DFT results

HfTi3O8 in Immm
functional: LDA
remark: doubtful: it includes the strain energy of another functional's geometry
ΔH_mix relative to TiO2 (P42/mnm) and HfO2 (P42/mnm): 18.99 meV per atom